Simulation summary

1. organosilica glass (SiCOH) with Si:CH3 = 3:2 (model composition Si27C18O45H54), reaction Si-O + NH3 → Si-NH2 + H-O of one molecule with one Si-O bond, site selected for a low-energy activated complex, Si–O distance 1.64 Å, first shell of 3 O and 1 C for the attacked Si and 2 Si for the leaving O, Si–O–Si = 130°: transition-state theory on r²SCAN+rVV10 (remark: not checked against measurements; the glass is a bond-switching model; no tunnelling or back reaction) log10 of the prefactor in s⁻¹ (including the zero-point term, 25 °C) 11.8, log10 of the rate constant in s⁻¹ (once the molecule is beside the bond, 400 °C) 2.4, log10 of the rate per bond in s⁻¹ (in equilibrium with the gas at 1 bar, 400 °C) -2.9, log10 of the prefactor in s⁻¹ (including the zero-point term, 400 °C) 11.6, log10 of the rate constant in s⁻¹ (once the molecule is beside the bond, 900 °C) 6.3, log10 of the rate per bond in s⁻¹ (in equilibrium with the gas at 1 bar, 900 °C) 0.6
2. Sc-doped Pbcn Hf0.5Zr0.5O2 (6.25 cat.% Sc) with compensating O vacancies on 1.56% of O sites, epitaxially strained to the (001) plane of the polar phase at -2% biaxial strain, in its own lowest-energy orientation, single Hf15Zr15Sc2O63 SQS: r²SCAN+rVV10 mean Bader charge of Sc 2.12 e, mean Bader charge of Hf 2.72 e, mean Bader charge of Zr 2.70 e, mean Bader charge of O -1.36 e
3. amorphous multicomponent oxide with In, Ga and Zn cations in a mole ratio of 1:2:1, O atom (bonded to 2 In and 1 Ga at 1.94 to 2.14 Å), sample 3, generated by quenching, no defect introduced: LAK on r²SCAN geometries (remark: such values missed their lab check; a learned potential made the glass) quadrupole coupling C_Q of ¹⁷O 2.85 MHz
4. bare Ir(111), Cl atom (bonded to 3 Ir of the surface) of reacted SiMe3Cl (split into C3H9Si (on Ir) and Cl (on Ir)), coverage 0.98 per nm²: r²SCAN+rVV10 (remark: other products may be lower) shortest bond length Cl-Ir (to the surface) 2.48 Å, longest bond length Cl-Ir (to the surface) 2.51 Å, height above the adsorbate-free surface's top heavy atom 1.9 Å
5. Ru in P63/mmc, atomic oxygen adsorbed on the (0001) surface, close-packed A step with fourfold microfacet, stepped (01-19) without reconstruction (A and B steps alternate, average terrace width 10.5 Å), O* in a terrace-center fcc hollow, 3-fold coordinated by terrace Ru, 8.1 Å of step per O*: DFT (PBEsol) (remark: not checked against measurements; on a coarse k-mesh; may be a saddle) energy above its best site in the terrace's middle 0.45 eV
6. α-cristobalite SiO2(101) surface with a single-silanol density of 4.9 nm⁻², reaction O-Hf(NEtMe)3* + O3 → O-Hf(NEtMe)2(NMeCHMe-OOOH)* (oxidant's insertion; following O-H* + Hf(NEtMe)4 → O-Hf(NEtMe)3* + HNEtMe; the grafted Hf is bonded to one O and one OH of the surface), periodic surface cell, 1.63 nm²: r²SCAN+rVV10 (remark: not checked against measurements; a higher saddle may lie on the way; a spin crossing wasn't calculated; an electron probably moves on adsorption; its electronic state is in doubt; one determinant describes ozone poorly; the surface has already gained unpaired spins) activation barrier (from the adsorbed state) 0.65 eV, overall barrier (largest rise from any state to a later one) 0.65 eV
7. wet chemical oxidation of the Si-Ge bond in SiGe (cluster model Si(SiH3)2(OH)-GeH3) by aqueous H2O2, microsolvated by 3 additional H2O, c(etchant) = 1 mol/L, oxidation in multiple steps: ωB97M-V/C-PCM//B3LYP-D4 (remark: this method missed its lab check; ωB97M-V's barriers for Ge and SiGe are far above those from measured etch rates) Gibbs energy barrier at 25 °C (largest rise from the reactants or any minimum reached first) 89.0 kJ/mol, log10 of the Eyring rate per bond in s⁻¹ (25 °C, 1 mol/L of etchant) -2.8
8. SiBr2Cl adsorbed on Si-terminated TaSi2(10-12): RPBE//rev-vdW-DF2 (remark: the same calculation in rev-vdW-DF2 missed its lab check; some starts fell apart, so it may be short-lived) formation energy (against HCl(g), SiH4(g), HBr(g) and H2(g)) -2.16 eV
9. the gas-phase protolysis Ti(CH3)Cl3 + HCl → TiCl4 + CH4: PBE0-D3(BJ)//ωB97X-D3(BJ) (remark: the same calculation in ωB97M-V missed its lab check on activation energies) activation enthalpy at 298 K (from separated reactants, singlet path) 40.2 kJ/mol
10. tetragonal rutile SnO2, H interstitial migration, path: the lowest for long-range travel along one line, charge +1: HSE06 hybrid DFT (remark: not checked against measurements) migration barrier 0.79 eV, migration volume (positive if pressure raises the barrier) -0.7 Å³, slope of the migration barrier with tensile biaxial strain in the (001) plane 6 meV/%, slope of the migration barrier with tensile strain under uniaxial stress along [100] (minimum over orientations) -20 meV/%, slope of the migration barrier with tensile strain under uniaxial stress along [100] (maximum over orientations) 23 meV/%
11. gas-phase reaction Zn(dmae)2 → Zn(dmae) + dmae, dmae: 2-dimethylaminoethoxo: a collision-limit estimate on ωB97M-V//PBE0-D3(BJ) (remark: not checked against measurements; unsure, as CCSD(T) disagrees) log10 of an upper bound on the high-pressure rate constant in s⁻¹ (200 °C) -24.0, log10 of an upper bound on the high-pressure rate constant in s⁻¹ (300 °C) -16.1, log10 of an upper bound on the high-pressure rate constant in s⁻¹ (400 °C) -10.5
12. Pt(111) surface, no adsorbates or surface termination groups, reaction MoO2Cl2 → MoO2Cl* + Cl* (dissociative adsorption), periodic surface cell, 1.07 nm²: RPBE//r²SCAN+rVV10 (remark: not checked against measurements; its electronic state is in doubt) reaction energy (from the separated reactants to the product) 0.58 eV, reaction energy (from the separated reactants to the product, at the best site found) 0.20 eV
13. polar o-ZrO2 with 6.25% of the cations replaced by Al, placed by filling adjacent cation planes normal to its b axis in turn, and 1.56% of the O sites vacant for compensation, Zr30Al2O63 cell at its equilibrium lattice parameters: r²SCAN+rVV10 (remark: not checked against measurements) mean optical permittivity 4.91
14. baddeleyite-type HfO2, O-site C, 4-coordinate O site, mean O–Hf bond length 2.20 Å, spin-only moments 1 μB (charge -1) and 0 μB (charge -2): HSE06 hybrid DFT (remark: one charge is never the lowest (negative U); the host also self-traps holes; such energies were too low in their lab check) vertical emission energy if radiative (hole capture at charge -2) 2.02 eV, vertical photoionization energy (hole release from charge -1) 3.97 eV
15. isolated Tc⁰–Rh⁰ atom pair, spin treatment: unrestricted, state: lowest found: scalar-relativistic Hartree-Fock (remark: unlike r2SCAN's) net number of unpaired spins (0.4 Å apart) 4, net number of unpaired spins (0.45 Å apart) 4, net number of unpaired spins (0.7 Å apart) 6, net number of unpaired spins (1 Å apart) 6, net number of unpaired spins (1.1 Å apart) 6
16. amorphous multicomponent oxide with In, Ga and Zn cations in a mole ratio of 4:1:1, In atom (with a share of the trapped electrons; neighbours O at 2.06, 2.20, 2.25 and 2.38 Å; nearest metal In at 2.92 Å; 1.62 Å from the defect) at an O vacancy holding one H (charge -1; as H on metal; the missing O was bonded to 3 In and 1 Ga; nearest metals In at 1.6 Å, In at 1.7 Å, In at 2.5 Å, In at 3.3 Å and In at 3.4 Å): r2SCAN meta-GGA (remark: not checked against measurements; a learned potential made the glass; it may ionize in a larger cell; metals trap two of the electrons, and in HSE06 such forms are almost never as stable as charge +1; without the cell's charged background, about 0.2 eV higher per unit of positive charge; with the core hole its sign may differ) initial-state In 1s binding-energy shift (relative to its element's mean in the defect-free film) -0.12 eV, initial-state In 1s binding-energy shift (relative to the same atom without the defect) -0.12 eV